DFT results

Compound  Symmetry  Functional  Fermi-level DOS including spin-orbit effects [per eV per atom]
AgAu5Sb6 (silver gold antimonide)  C2/m  r²SCAN  0.47